tetragonal InZr4Cu (P4/mmm) by r²SCAN → D(E) averaged from about 0.4 eV below to about 0.4 eV above EF 0.802 states/eV per atom, largest normal-mode wavenumber at the simulation cell's Brillouin-zone center 204.8 1/cm